1. one Ne atom on free-standing monolayer 1H-MoS₂ lacking two S atoms, one from each face and as near each other as possible, physically adsorbed: r2SCAN+rVV10 total magnetic moment 0.00 μ_B
2. V_Si near the interface in SiO₂/4H-SiC model 4, with SiO₂ on both polar faces, SiC side of interface 2 between C-face 4H-SiC(000-1) and SiO₂, depth 1.3 Å, site with bonds to 4 C: hybrid DFT (HSE06) (remark: one site in one model; the defect moves or rebonds away from this site; its rebonding leaves an atom further out short of a bond) net magnetic moment (spin only) in charge state 0 0.00 μ_B, shortest C-C distance across the vacancy in charge state 0 1.59 Å
3. substitutional germanium (Ge_Hf) near the interface in an amorphous HfO₂-on-SiO₂ stack, both layers amorphous, z = 0.1 Å into a-HfO₂ (z = 0 at interface 2), bonding neighbors: 7 O: hybrid DFT (HSE06) (remark: one site in one model) net magnetic moment (spin only) in charge state -2 0.00 μ_B, d_min of the Ge atom (bond to O, q = -2) 1.888 Å, IAO atomic charge of Ge for the defect in charge state -2 0.84 e
4. C_O + H near the interface of amorphous SiO₂ on amorphous InGaZnO₄, 2.2 angstroms inside the InGaZnO₄ (amorphous) from interface 2: hybrid DFT (HSE06) (remark: one site in one model) net magnetic moment (spin only) in charge state -1 0.00 μ_B
5. interstitial H near the interface of monoclinic ZrO2(001) on amorphous SiO2, 1.5 Å into the amorphous SiO2 from interface 1, bonded to 1 O at charge +1, bonded to 1 Si at charge -1: hybrid DFT (HSE06) (remark: one site in one model) net magnetic moment (spin only) in charge state -1 0.00 μ_B, d_min of the H atom (bond to Si, q = -1) 1.463 Å, IAO atomic charge of H for the defect in charge state -1 -0.20 e
6. N on O's site near the interface of amorphous HfO2 on amorphous InGaZn4O7, 6.5 Å into the amorphous InGaZn4O7 from interface 2, at a site bonded to 1 Ga + 1 In + 2 Zn: hybrid DFT (HSE06) (remark: one site in one model) net magnetic moment (spin only) in charge state +1 0.00 μ_B, d_min of the N atom (bond to O, q = +1) 1.428 Å, IAO atomic charge of N for the defect in charge state +1 -0.68 e
7. As dangling bond (backed by one Al, one Ga and one In) with Se in place of the As near the interface of Al2O3 on As-terminated In0.5Ga0.5As(001), in the In₀.₅Ga₀.₅As layer, 0.8 Å from its lower arsenic-terminated (001) boundary with Al₂O₃ (interface 2): hybrid DFT (HSE06) (remark: one site in one model) net magnetic moment (spin only) in charge state 0 0.00 μ_B, d_min of the Se atom (bond to Ga, q = 0) 2.512 Å, IAO atomic charge of Se for the defect in charge state 0 -0.28 e
8. Ga vacancy near the pseudomorphic Al₀.₂₅Ga₀.₇₅N/GaN(0001) interface, 1.0 Å inside GaN from its Ga-polar (0001) interface with Al₀.₂₅Ga₀.₇₅N (interface 1), bonded to 4 N: hybrid DFT (HSE06) (remark: one site in one model; the defect moves or rebonds away from this site) net magnetic moment (spin only) in charge state +3 0.00 μ_B, shortest N-N distance across the vacancy in charge state +3 1.53 Å
9. Ga DB (3 N back-bonds) with Ge on the Ga site, SiO₂ on polar Al₀.₂₅Ga₀.₇₅N, near-interface, in Al₀.₂₅Ga₀.₇₅N, 0.5 Å from the metal-polar Al₀.₂₅Ga₀.₇₅N(0001)/SiO₂ interface (no. 1): hybrid DFT (HSE06) (remark: one site in one model) net magnetic moment (spin only) in charge state 0 0.00 μ_B, d_min of the Ge atom (bond to N, q = 0) 2.075 Å, IAO atomic charge of Ge for the defect in charge state 0 0.70 e
10. O interstitial close to the SiO₂/Si(001) interface, 1.5% biaxially strained in tension, a-SiO₂, 5.1 Å from interface 2, bonding 1 O + 1 Si (charge 0) / 2 Si (charge -2): hybrid DFT (HSE06) (remark: one site in one model) net magnetic moment (spin only) in charge state 0 0.00 μ_B, shortest bond length of the O atom, to O, charge state 0 1.445 Å, IAO atomic charge of O for the defect in charge state 0 -0.49 e
11. V_O + N near the interface of a-Al₂O₃ on a-InGaZnO₄, 2.0 angstroms inside the Al₂O₃ (amorphous) from interface 1: hybrid DFT (HSE06) (remark: one site in one model; the defect moves or rebonds away from this site) net magnetic moment (spin only) in charge state +5 0.00 μ_B, d_min of the N atom (bond to O, q = +5) 1.227 Å, IAO atomic charge of N for the defect in charge state +5 0.37 e
12. one Si atom on free-standing monolayer h-BN with a single B vacancy whose 3 rim atoms are replaced by O, where it lands: r2SCAN+rVV10 (remark: bonds of the sheet break open) total magnetic moment 0.00 μ_B